DFT results

gaseous Mn(CO)4, name: tetracarbonylmanganese / ωB97X-D3(BJ) (remark: a ground state's spin is unsure) / central atom–ligand distance d(Mn–C): 1.865 angstrom / min ∠C-Mn-C: 90 ° / ∠(C–Mn–C)_max: 178 °